Q: What does r²SCAN give for Ti4FeRh (space group P4/mmm)?
A: The density of states within about 0.2 eV of the Fermi energy is 0.765 states/eV per atom.